DFT results

## ReTe2Cl4 (space group I-4)
r2SCAN+rVV10 results
density: 4.88 g/cm^3
decomposition energy (negative if stable): 5 meV per atom
cohesive energy (E_coh): 3.23 eV per atom